- Sc3Zr (space group Pm-3m): DFT (PBEsol) E_f 0.0 eV atom⁻¹
- ZrV4Mo (space group F-43m): RPA@r²SCAN E_f 0.0 eV atom⁻¹